At the DFT-r2SCAN level, Cu-for-Si substitution at the Ru(0001)/Si-terminated CoSi2(111) CSL interface (substituting for Si 1.0 Å from the interface plane, one solute atom per 0.86 nm², matched at 7:13 surface cells, rotated by 5.2°, Ru strained by 2% and 2%) (remark: not checked against measurements; an idealized interface, with no sites tried inside the Ru) shows a segregation energy E_seg (zero: solute substituting in bulk CoSi2, negative: bound) of 0.25 eV.
At the optB88-vdW//rev-vdW-DF2 level, HI* dissociation into H* and I* on CH3-covered Ru(0001) (CH3 coverage 6.9 nm⁻²) (1.02 nm² cell) (remark: the same calculation in rev-vdW-DF2 missed its lab check on clean surfaces' barriers; the saddle has no imaginary mode on a rigid slab; any barrier to entering the layer is left out; the saddle is mainly another motion than the bond's breaking) shows an energy of the activated complex relative to the reactant in the gas phase of -0.12 eV.